{"compound": "(001) Ti5WO13 surface", "space_group": "P2/m", "method": "the study of adsorption in HSE06+D4 (starting from r²SCAN's structures)", "adsorption energy of H2O by HSE06+D4 [eV]": -0.65}